{"formula": "TaWSSe3", "sg": "P3m1", "xc": "r2SCAN+D3(BJ)", "lattice constant a [Å]": 3.341, "lattice constant c [Å]": 25.61}
{"formula": "Sn3ZrS7Se", "sg": "P1", "case": "sulfur-site bromine (site 3 of 7), 1 in 14", "xc": "r2SCAN+D3(BJ)", "lattice constant a [Å]": 3.685, "lattice constant b [Å]": 6.499, "lattice constant c [Å]": 12.55, "mean distance from the doped site to its 3 nearest neighbours [Å]": 2.849, "change in volume per atom [%]": 2.251}